unsupported 5-cation-layer Hf<sub>0.5</sub>Zr<sub>0.5</sub>O<sub>2</sub> (211) slab cleaved from the antipolar Pbca phase, indexed on a 10.0 × 5.2 × 5.1 Å cell, Hf and Zr in alternate planes, with 3 HF taken up on each face per 90 Å² cell | PBEsol on r2SCAN+rVV10 geometries (remark: not checked against measurements; sensitive to the arrangement of H) | magnitude of the difference between its faces' vacuum levels 0.66 eV